DFT results

We ran r2SCAN+rVV10 on Ba₂BiFeS₅ (Pnma, #62) (T = 600 K) and found that its median heat-carrier MFP is 16 nm, its median vg of heat-carrying phonons is 1.9 km/s and its median τ of heat-carrying phonons is 8.5 ps.
We ran r2SCAN+U on CaFeO₂Cl (C2/m, #12) (T = 300 K) and found that its median heat-carrier MFP is 20 nm, its median vg of heat-carrying phonons is 2.9 km/s and its median τ of heat-carrying phonons is 6.3 ps.
We ran r2SCAN+rVV10 on GaSe2 (P-1) (at 600 K) and found that its median heat-carrier MFP is 9.7 nm, its median vg of heat-carrying phonons is 1.7 km/s and its median τ of heat-carrying phonons is 5.1 ps.
When elpasolite Cs₂KCrF₆ (T = 300 K) is calculated with r2SCAN+U, the median heat-carrier MFP is 14 nm, the median vg of heat-carrying phonons is 1.9 km/s and the median τ of heat-carrying phonons is 6.1 ps.
When Hg₂P₃Cl (C2/c, #15) (T = 600 K) is calculated with r²SCAN, the median heat-carrier MFP is 3.8 nm, the median vg of heat-carrying phonons is 1.6 km/s and the median τ of heat-carrying phonons is 2.8 ps.
We ran r2SCAN+rVV10 on ordered Sn₀.₅Ge₀.₅Se₂ (P4̄2c, #112) (T = 600 K) and found that its median heat-carrier MFP is 10 nm, its median vg of heat-carrying phonons is 1.5 km/s and its median τ of heat-carrying phonons is 5.8 ps.
When Sr₄Ti₅Si₄O₂₂ (C2/m, #12) (T = 600 K) is calculated with r²SCAN, the median heat-carrier MFP is 9.8 nm, the median vg of heat-carrying phonons is 3.1 km/s and the median τ of heat-carrying phonons is 2.6 ps.
When Mg₆Ge₂Si (Immm, #71) (T = 600 K) is calculated with r²SCAN, the median heat-carrier MFP is 13 nm, the median vg of heat-carrying phonons is 3.3 km/s and the median τ of heat-carrying phonons is 3.8 ps.
When scheelite-type praseodymium(III) arsenate (T = 300 K) is calculated with r²SCAN, the median heat-carrier MFP is 40 nm, the median vg of heat-carrying phonons is 3.0 km/s and the median τ of heat-carrying phonons is 11 ps.
We ran r²SCAN on CaB₂C₂ (I4/mcm, #140) (T = 600 K) and found that its median heat-carrier MFP is 9.5 nm, its median vg of heat-carrying phonons is 6.8 km/s and its median τ of heat-carrying phonons is 1.7 ps.
We ran r2SCAN+rVV10 on Ba₂Ca₂P₂O (I4/mmm, #139) (T = 600 K) and found that its median heat-carrier MFP is 27 nm, its median vg of heat-carrying phonons is 2.6 km/s and its median τ of heat-carrying phonons is 9.2 ps.
We ran r2SCAN+U on Ba₃MnTi₂O₉ (P6₃mc, #186) (T = 600 K) and found that its median heat-carrier MFP is 24 nm, its median vg of heat-carrying phonons is 3.2 km/s and its median τ of heat-carrying phonons is 6.5 ps.
We ran r²SCAN on ordered In₁.₅Ga₀.₅O₃ (R3̄, #148) (T = 600 K) and found that its median heat-carrier MFP is 46 nm, its median vg of heat-carrying phonons is 3.1 km/s and its median τ of heat-carrying phonons is 12 ps.
When Cs₃Fe₂F₉ (P6₃/mmc, #194) (T = 300 K) is calculated with r2SCAN+U, the median heat-carrier MFP is 6.0 nm, the median vg of heat-carrying phonons is 1.6 km/s and the median τ of heat-carrying phonons is 4.0 ps.
When Ba₄Cu₃ScO₉ (Pm3̄n, #223) (T = 300 K) is calculated with r²SCAN, the median heat-carrier MFP is 36 nm, the median vg of heat-carrying phonons is 2.9 km/s and the median τ of heat-carrying phonons is 11 ps.
When ZnMnF6 (P-31c) (at 300 K) is calculated with r2SCAN+U, the median heat-carrier MFP is 23 nm, the median vg of heat-carrying phonons is 2.6 km/s and the median τ of heat-carrying phonons is 7.8 ps.
When terbium disulfide (TbS₂) (P2₁/c, #14) (T = 600 K) is calculated with r²SCAN, the median heat-carrier MFP is 9.4 nm, the median vg of heat-carrying phonons is 2.4 km/s and the median τ of heat-carrying phonons is 3.8 ps.
We ran r2SCAN+rVV10 on Cu₂CrS₄ (I4̄2m, #121) (T = 600 K) and found that its median heat-carrier MFP is 18 nm, its median vg of heat-carrying phonons is 2.8 km/s and its median τ of heat-carrying phonons is 6.2 ps.
We ran r²SCAN on AgPt₂Se₃ (P3̄m1, #164) (T = 600 K) and found that its median heat-carrier MFP is 6.5 nm, its median vg of heat-carrying phonons is 1.5 km/s and its median τ of heat-carrying phonons is 4.4 ps.
We ran r²SCAN on pyrochlore Dy₂Tc₂O₇ (T = 300 K) and found that its median heat-carrier MFP is 33 nm, its median vg of heat-carrying phonons is 3.2 km/s and its median τ of heat-carrying phonons is 9.2 ps.
We ran r2SCAN+U on chrysoberyl-type beryllium chromite (T = 300 K) and found that its median heat-carrier MFP is 140 nm, its median vg of heat-carrying phonons is 5.0 km/s and its median τ of heat-carrying phonons is 26 ps.
When CsPd₂F₅ (Imma, #74) (T = 300 K) is calculated with r²SCAN, the median heat-carrier MFP is 5.9 nm, the median vg of heat-carrying phonons is 1.6 km/s and the median τ of heat-carrying phonons is 3.5 ps.
When TiP₂O₆F₂ (P3̄, #147) (T = 300 K) is calculated with r2SCAN+rVV10, the median heat-carrier MFP is 18 nm, the median vg of heat-carrying phonons is 3.4 km/s and the median τ of heat-carrying phonons is 4.8 ps.
When Pd2GeO6 (C2/m) (at 600 K) is calculated with r2SCAN+rVV10, the median heat-carrier MFP is 39 nm, the median vg of heat-carrying phonons is 4.5 km/s and the median τ of heat-carrying phonons is 8.1 ps.
When K₂NaGaAs₂ (Ibam, #72) (T = 300 K) is calculated with r2SCAN+rVV10, the median heat-carrier MFP is 19 nm, the median vg of heat-carrying phonons is 1.9 km/s and the median τ of heat-carrying phonons is 8.6 ps.
When calcium indate (CaIn₂O₄) (Pnma, #62) (T = 300 K) is calculated with r²SCAN, the median heat-carrier MFP is 13 nm, the median vg of heat-carrying phonons is 3.0 km/s and the median τ of heat-carrying phonons is 4.3 ps.
We ran r2SCAN+rVV10 on Ba₃Al₂S₆ (C2/c, #15) (T = 600 K) and found that its median heat-carrier MFP is 8.8 nm, its median vg of heat-carrying phonons is 2.0 km/s and its median τ of heat-carrying phonons is 4.0 ps.
We ran r²SCAN on ordered CaHf₀.₅Zr₀.₅N₂ (P2/m, #10) (T = 300 K) and found that its median heat-carrier MFP is 15 nm, its median vg of heat-carrying phonons is 3.7 km/s and its median τ of heat-carrying phonons is 5.1 ps.
We ran r2SCAN+U on cadmium manganite (CdMn₂O₄) (I4₁/amd, #141) (T = 300 K) and found that its median heat-carrier MFP is 31 nm, its median vg of heat-carrying phonons is 2.8 km/s and its median τ of heat-carrying phonons is 12 ps.
We ran r²SCAN on ordered Ba₀.₅Ca₀.₅TiO₃ (Amm2, #38) (T = 600 K) and found that its median heat-carrier MFP is 6.2 nm, its median vg of heat-carrying phonons is 3.4 km/s and its median τ of heat-carrying phonons is 2.1 ps.
When SrTiTeO6 (P312) (at 300 K) is calculated with r²SCAN, the median heat-carrier MFP is 27 nm, the median vg of heat-carrying phonons is 2.9 km/s and the median τ of heat-carrying phonons is 9.5 ps.
When NaCl-type strontium telluride (T = 300 K) is calculated with r2SCAN+rVV10, the median heat-carrier MFP is 34 nm, the median vg of heat-carrying phonons is 1.9 km/s and the median τ of heat-carrying phonons is 16 ps.